{"formula": "Sc2FeAlSi", "sg": "Pmc21", "xc": "r²SCAN", "magnetic moment [μB per atom]": 0.26}
{"formula": "rhombohedral KMgCrF6", "sg": "R-3m", "xc": "r²SCAN+U", "magnetic moment [μB per atom]": 0.00}
{"formula": "LaCu4Si4", "sg": "Cmcm", "case": "no spin", "xc": "r²SCAN", "density [g/cc]": 6.00, "E_coh [eV/atom]": 4.45, "density of states at the Fermi level [per eV per atom]": 0.294}
{"formula": "monoclinic FePS3", "sg": "C2/m", "xc": "HSE", "calculated direct band gap [eV]": 2.91}
{"formula": "orthorhombic Li4MgFeN4", "sg": "Pmmn", "xc": "r²SCAN", "density [g/cc]": 2.69, "energy relative to competing phases [meV/atom]": 77, "E_coh [eV/atom]": 3.68}
{"formula": "tetragonal GdBiV2O8", "sg": "I-4", "xc": "r²SCAN", "remark": "the magnetic order is undecided", "maximum on-site magnetic moment [μ_B]": 6.89, "magnetisation μ_0M [T]": 0.55, "energy of the lowest non-ferromagnetic order relative to the ferromagnetic state [meV per magnetic atom]": 0.0}
{"formula": "tetragonal Na2FeSnS4", "sg": "I-4", "xc": "r²SCAN", "density [g/cc]": 2.91, "energy relative to competing phases [meV/atom]": 34, "E_coh [eV/atom]": 3.61}
{"formula": "Ba4Mg2O3N2", "sg": "P-3m1", "xc": "r²SCAN", "magnetic moment [μB per atom]": 0.00}